First-principles data

r2SCAN ΔSCF predicts that a Ti atom (bonded to 3 N at 2.08 to 2.09 Å and 2 O at 2.17 to 2.28 Å; 3.3 Å from the defect's centre; in the electrode's outer plane that the polarization points towards) at H on O's site (1.9 Å into the orthorhombic Hf0.5Zr0.5O2 from the electrode's outer plane that the polarization points towards) in a stack of orthorhombic Hf0.5Zr0.5O2 between TiN(111) electrodes with 5.6 more O per nm² (remark: atoms' shifts narrowly missed their lab check; one small model of the interface; the oxide has a head-to-head domain wall) has a Ti 2p3/2 XPS peak position in binding energy (E_F = 0, calibrated to one measured peak) of 454.72 eV and a Ti 2p core-level shift (CLS) referenced to the mean binding energy within the electrode in the absence of the defect of -0.43 eV.
rev-vdW-DF2 gives a bilayer of α-In2Se3-type Al2Se3 (fourfold side down) in AbBcA BcCaB stacking (atomic planes listed from the bottom, A/B/C for anions and a/b/c for cations) (remark: not checked against measurements; rough, as the gap is nearly or fully closed; sensitive to the choice of valence shells) a distance from the top atomic plane of the lower layer to the bottom atomic plane of the upper layer of 3.224 angstrom.
HSE06 on r2SCAN geometries gives the metal atom (of those within 4 Å) whose 1s level changes most at interstitial H (charge +1) in amorphous In-Ga-O with In:Ga = 2:1 (remark: such values missed their lab check, which had only other elements; a learned potential made the glass; some sites include a lasting rearrangement of the glass) a 19-site mean of the magnitude of C_Q = eQV_zz/h for In-115 where the atom in question is In of 227 MHz, a min abs(C_Q) for ¹¹⁵In over 19 sites where that atom is In of 56 MHz, an unsigned quadrupolar coupling C_Q of the ¹¹⁵In nucleus, greatest value among 19 sites where the species is In of 380 MHz, a 1σ width of the distribution of indium-115 quadrupolar coupling (C_Q) magnitudes over 19 In sites of 90 MHz, a mean magnitude of the ¹¹⁵In quadrupolar coupling constant C_Q over the 5 sites coordinated by 5 O of 281 MHz and a mean magnitude of the ¹¹⁵In quadrupolar coupling constant C_Q over the 14 sites coordinated by 6 O of 208 MHz.
PBEsol predicts that Pca2₁ HfO2 with 6.25% Al on cation sites and 3.12% H on anion sites (stress-free, Hf30Al2O62H2 SQS supercell, one configuration) has an average low-frequency dielectric constant at constant strain of 22.5, a static dielectric tensor component ε_11 at fixed strain, with 1 along the long axis a of 19.4, a κ along b (static, fixed strain) of 24.6 and a polar-axis (c) static dielectric constant, strain-clamped of 23.3.